Calculated properties

1. Ir4CoAl5 (No. 123): r²SCAN+rVV10 mean density of states in a window of roughly ±0.4 eV centred on E_F 0.193 states/eV per atom, near-E_F spin polarization 29.23 %, max. atomic spin moment m_s 0.806 μ_B
2. CdO (No. 194), (11-20)-oriented surface, d_slab = 9.6 Å: OFR2 calculated smallest direct gap 0.626 eV; vs experiment: bulk CdO (rocksalt, Fm-3m): smallest direct gap 2.3 eV (optical band gap)
3. two-layer pseudowollastonite (CaSiO3), platinum atom occupying a silicon lattice site (site 1 of 2), 1/6 substitution: WC calculated largest eigenvalue gap in the neighborhood of the Fermi level 2.187 eV, calculated energy of the lowest unoccupied state relative to the highest occupied state 0.285 eV
4. V5Al2 (C2/m), (100) surface, 4.6 Å film: PET-OMat-S (machine-learned potential) surface energy γ 2.26 J m⁻²
5. Gd2Ti2O7 (Fd-3m), Ta substituting for Ti, 1 in 8: DFT (PBEsol) substitution energy E_sub 1.10 eV
6. Ta2NbSi2 (P4/mbm): DFT-LDA mean density of states in a window of roughly ±0.4 eV centred on E_F 0.571 states/eV per atom
7. Hf3Pd5 (P4/mmm): DFT (PBEsol) bulk modulus B 177 GPa
8. Rh3S8 (No. 148): MS-B86bl mean density of states in a window of roughly ±0.4 eV centred on E_F 0.337 states/eV per atom
9. LaIrSn3 (No. 107), (100)-oriented surface, d_slab = 4.8 Å: r2SCAN meta-GGA mean density of states in a window of roughly ±0.2 eV centred on E_F 0.794 states/eV per atom
10. Fe2Co3, (0001) surface slab, approx. thickness: 10 Å, orientation: {111} (parent cubic basis), substitution: Ni for outermost Fe: DFT (PBEsol) magnetic moment 1.29 μ_B/atom
11. Ni6Au2Sn9Pb3 (No. 6): HSE06 hybrid DFT mean density of states in a window of roughly ±0.4 eV centred on E_F 0.332 states/eV per atom
12. rhombohedral LaAlO3 (No. 167), molybdenum atom occupying an aluminum lattice site, 1/8 substitution: DFT (PBEsol) substitution energy E_sub 5.12 eV